Crystal, Symmetry, System, Theory, Remark, Result
monoclinic ordered Ga0.125Al0.875N, "Cm, #8", "Ni at the Ga position, ordered phase of the alloy, optimal growth conditions for incorporation, chemical potentials of -0.66 eV (Ni) and -0.27 eV (Ga) relative to their elemental references", r²SCAN with HSE06 band edges, not checked against measurements, formation energy with Fermi level at valence band top (charge +2) 2.60 eV; formation energy with Fermi level at valence band top (charge +1) 2.70 eV; formation energy with Fermi level at valence band top (charge 0) 3.39 eV; formation energy with Fermi level at valence band top (charge -1) 5.99 eV; formation energy with Fermi level at valence band top (charge -2) 10.80 eV; formation energy with Fermi level in mid gap 3.38 eV
3C-SiC, F-43m, "Zr on C's site, in the growth that favours it most, with chemical potentials relative to the elements of -1.96 eV for Zr and -0.58 eV for C", r²SCAN with HSE06 band edges, not converged with the cell's size; an unsure finite-size correction; not checked against measurements, formation energy with Fermi level at valence band top (charge +4) 6.65 eV; formation energy with Fermi level at valence band top (charge +3) 6.82 eV
rhombohedral MoS2, -, "interstitial Fe atom, best-case growth conditions for incorporation, μ_Fe = 0 eV with the elemental standard state as zero", r²SCAN+rVV10 with HSE06 band edges, a lower state may be missing; not checked against measurements, formation energy with Fermi level at valence band top (charge +2) 0.49 eV; formation energy with Fermi level at valence band top (charge +1) 0.59 eV; formation energy with Fermi level at valence band top (charge 0) 1.72 eV; formation energy with Fermi level at valence band top (charge -1) 2.98 eV; formation energy with Fermi level at valence band top (charge -2) 4.32 eV; formation energy with Fermi level in mid gap 1.30 eV
α-SnO, "P4/nmm, #129", "interstitial Ar atom, best-case growth conditions for incorporation, μ_Ar = 0 eV with the elemental standard state as zero", r²SCAN+rVV10 with HSE06 band edges, an unsure finite-size correction; a lower state may be missing; not converged with the cell's size; not checked against measurements, formation energy with Fermi level at valence band top (charge 0) 4.48 eV; formation energy with Fermi level in mid gap 4.48 eV
o-HfO2, "Pca2_1, #29", "interstitial As atom, best-case growth conditions for incorporation, μ_As = 0 eV with the elemental standard state as zero", r²SCAN with HSE06 band edges, a lower state may be missing; not checked against measurements, formation energy with Fermi level at valence band top (charge +2) 1.80 eV; formation energy with Fermi level at valence band top (charge +1) 4.29 eV; formation energy with Fermi level at valence band top (charge 0) 8.25 eV; formation energy with Fermi level at valence band top (charge -1) 11.53 eV; formation energy with Fermi level at valence band top (charge -2) 15.81 eV
cubic ordered In0.75Al0.25As, "P-43m, #215", "Sn at the Al position, ordered phase of the alloy, optimal growth conditions for incorporation, chemical potentials of -0.18 eV (Sn) and -1.22 eV (Al) relative to their elemental references", r²SCAN+rVV10 with HSE06 band edges, not checked against measurements, formation energy with Fermi level at valence band top (charge +1) -0.68 eV; formation energy with Fermi level in mid gap -0.16 eV
beta-Si3N4, P63/m, "K on Si's site, in the growth that favours it most, with chemical potentials relative to the elements of -0.47 eV for K and -1.6 eV for Si", r²SCAN with HSE06 band edges, not converged with the cell's size; an unsure finite-size correction; not checked against measurements, formation energy with Fermi level at valence band top (charge -3) 15.05 eV
tetragonal BaTiO3, P4mm, "interstitial Cr, in the growth that favours it most, with chemical potentials relative to the elements of 0 eV for Cr", r²SCAN with HSE06 band edges, the perfect host is probably unstable at 0 K; a lower state may be missing; an unsure finite-size correction; not checked against measurements, formation energy with Fermi level at valence band top (charge +6) -6.54 eV
zinc-blende AlAs, "F-43m, #216", "interstitial Si atom, best-case growth conditions for incorporation, μ_Si = 0 eV with the elemental standard state as zero", r²SCAN with HSE06 band edges, a lower state may be missing; an unsure finite-size correction; not checked against measurements, formation energy with Fermi level at valence band top (charge +3) 2.08 eV
alpha-Al2O3, R-3c, "interstitial Cr, with the pure elements as reservoirs", HSE06 hybrid DFT, a lower state may be missing; the guest may have taken a host atom's site; a hybrid suits this metal reservoir poorly; not checked against measurements, formation energy with Fermi level at valence band top (charge +4) -7.47 eV; formation energy with Fermi level at valence band top (charge +3) -7.08 eV
zinc-blende CdS, F-43m, "W on Cd's site, in the growth that favours it most, with chemical potentials relative to the elements of 0 eV for W and -0.26 eV for Cd", r²SCAN with HSE06 band edges, not checked against measurements, formation energy with Fermi level at valence band top (charge +2) -0.24 eV; formation energy with Fermi level at valence band top (charge +1) 1.57 eV; formation energy with Fermi level in mid gap 1.86 eV
YAG (Al5Y3O12), "Ia-3d, #230", "Hf at the Y position, under the most favourable growth conditions for the dopant, Δμ_Hf = -0.85 eV and Δμ_Y = -2.16 eV relative to the elemental phases", r²SCAN with HSE06 band edges, not checked against measurements, formation energy with Fermi level at valence band top (charge +1) -4.15 eV; formation energy with Fermi level at valence band top (charge -1) 7.67 eV; formation energy with Fermi level in mid gap -1.03 eV
h-BN, "P6_3/mmc, #194", "Pt at the B position, under the most favourable growth conditions for the dopant, Δμ_Pt = 0 eV and Δμ_B = -1.77 eV relative to the elemental phases", r²SCAN+rVV10 with HSE06 band edges, not converged with the cell's size; not checked against measurements, formation energy with Fermi level at valence band top (charge +1) 5.48 eV; formation energy with Fermi level at valence band top (charge 0) 7.35 eV; formation energy with Fermi level at valence band top (charge -1) 10.50 eV; formation energy with Fermi level at valence band top (charge -2) 14.90 eV; formation energy with Fermi level in mid gap 7.35 eV
zinc-blende GaAs, -, "interstitial Mo atom, best-case growth conditions for incorporation, μ_Mo = -0.13 eV with the elemental standard state as zero", r²SCAN with HSE06 band edges, a lower state may be missing; the defect may not keep this charge in a larger cell; not checked against measurements, formation energy with Fermi level at valence band top (charge -1) 6.12 eV
monoclinic ordered Sc0.125Al0.875N, "Cm, #8", "interstitial Ru atom, alloy with ordered site occupancies, growth conditions best suited to forming the defect, μ_Ru − μ_Ru(elemental) = 0 eV", r²SCAN with HSE06 band edges, a lower state may be missing; not checked against measurements, formation energy with Fermi level at valence band top (charge +1) 4.01 eV; formation energy with Fermi level at valence band top (charge 0) 7.58 eV
Ta3N5, Cmcm, "Sb on Ta's site, on the 8f site with 6 N neighbours at a mean 2.09 Å, with chemical potentials relative to the elements of 0 eV for Sb and -1.68 eV for Ta", r²SCAN with HSE06 band edges, not checked against measurements, formation energy with Fermi level at valence band top (charge +2) 4.26 eV; formation energy with Fermi level at valence band top (charge 0) 3.68 eV; formation energy with Fermi level at valence band top (charge -2) 8.33 eV; formation energy with Fermi level in mid gap 3.68 eV